DFT results

Within r2SCAN meta-GGA, a Ga atom (bonded to 4 O; 3.87 Å from the defect) at interstitial H (charge -1; as H on metal; nearest metals Ga at 1.6 Å, In at 2.5 Å, In at 2.5 Å, Zn at 2.6 Å and Ga at 2.6 Å) in amorphous InGaZnO4 of low density (5.53 g/cm³) (remark: not checked against measurements; a learned potential made the glass; usually not the lowest form at this charge; without the cell's charged background, about 0.2 eV higher per unit of positive charge; with the core hole its sign may differ) is found to have an initial-state Ga 1s binding-energy shift (relative to its element's mean in the defect-free film) of 0.17 eV and an initial-state Ga 1s binding-energy shift (relative to the same atom without the defect) of -0.21 eV.